- a-InGaZnO (In:Ga:Zn = 4:2:3), O atom (neighbours Zn at 1.98 Å (which has 4 O), Zn at 2.03 Å (4 O), In at 2.10 Å (3 O), In at 2.17 Å (4 O); 2.88 Å from the defect) at an O vacancy holding one H (charge 0; as H on metal; the missing O was bonded to 2 In and 1 Zn; nearest metals Zn at 1.8 Å, In at 1.8 Å, In at 3.3 Å, Ga at 3.5 Å and In at 3.5 Å): LAK on r2SCAN geometries (remark: not checked against measurements; a learned potential made the glass; it may ionize in a larger cell; this form is never the stable one in HSE06) one-third of the trace of the ¹⁷O hyperfine tensor -75.0 MHz, ¹⁷O hyperfine coupling A_xx (smallest-magnitude principal value) -63.0 MHz, ¹⁷O hyperfine coupling A_yy (intermediate-magnitude principal value) -63.0 MHz, ¹⁷O hyperfine coupling A_zz (largest-magnitude principal value) -99.0 MHz